{"formula": "Nb₅B₆", "sg": "Cmmm", "xc": "GGA-PBEsol", "atomic volume [Å³ per atom]": 10.6}